Q: What does r2SCAN meta-GGA give for Co1 Mo1 Ti6 (space group I4/mmm, No. 139)?
A: The shear elastic modulus is 46.7 GPa, the Young's modulus is 124 GPa, the ν is 0.33, the theoretical density is 5.73 g cm⁻³, the inverse volume compressibility is 120 GPa and the Ranganathan–Ostoja-Starzewski anisotropy index is 0.54.

Q: What does r2SCAN+rVV10 give for TlCdCl3 (space group Pnma)?
A: The shear elastic modulus is 12.3 GPa, the Young's modulus is 32.3 GPa, the ν is 0.32, the theoretical density is 5.46 g cm⁻³, the inverse volume compressibility is 29.5 GPa and the Ranganathan–Ostoja-Starzewski anisotropy index is 0.49.
As measured, TlCdCl3 (phase not stated) has a density of 5.31 g/cm³.

Task: estimate the r2SCAN meta-GGA result for Cu2 P2 Sn1 (space group P-3m1, No. 164).
Answer: shear elastic modulus 36.0 GPa, Young's modulus 95.4 GPa, ν 0.33, theoretical density 6.09 g cm⁻³, inverse volume compressibility 91.3 GPa and Ranganathan–Ostoja-Starzewski anisotropy index 1.6

Task: estimate the r2SCAN meta-GGA result for BaRhGe3 (space group I4mm).
Answer: shear elastic modulus 42.5 GPa, Young's modulus 109 GPa, ν 0.29, theoretical density 7.17 g cm⁻³, inverse volume compressibility 85.3 GPa and Ranganathan–Ostoja-Starzewski anisotropy index 0.01

Q: What does r2SCAN meta-GGA give for cobalt(II) telluride (space group P63/mmc, No. 194)?
A: The shear elastic modulus is 44.9 GPa, the Young's modulus is 114 GPa, the ν is 0.27, the theoretical density is 8.30 g cm⁻³, the inverse volume compressibility is 81.2 GPa and the Ranganathan–Ostoja-Starzewski anisotropy index is 0.01.
In the lab, CoTe (P63/mmc) shows a density of 8.8 g/cm³ (hexagonal, 298 K).

Task: estimate the r2SCAN meta-GGA result for Y5Cu4Al (space group P4/mmm).
Answer: shear elastic modulus 36.9 GPa, Young's modulus 94.5 GPa, ν 0.28, theoretical density 5.65 g cm⁻³, inverse volume compressibility 72.3 GPa and Ranganathan–Ostoja-Starzewski anisotropy index 0.10

Task: estimate the r2SCAN meta-GGA result for KCu2H3Se2O10 (space group C2/m).
Answer: shear elastic modulus 28.4 GPa, Young's modulus 72.3 GPa, ν 0.27, theoretical density 3.95 g cm⁻³, inverse volume compressibility 51.1 GPa and Ranganathan–Ostoja-Starzewski anisotropy index 0.64

Q: What does r2SCAN meta-GGA give for Al3 B1 C3 (space group P63cm, No. 185)?
A: The shear elastic modulus is 66.8 GPa, the Young's modulus is 176 GPa, the ν is 0.32, the theoretical density is 2.66 g cm⁻³, the inverse volume compressibility is 159 GPa and the Ranganathan–Ostoja-Starzewski anisotropy index is 2.8.
As measured, Al3 B1 C3 (phase not stated) has a shear modulus of 64 GPa (ceramic), a Young's modulus of 163 GPa (ceramic), a density of 2.58 g/cm³ (ceramic) and a bulk modulus of 123 GPa (ceramic).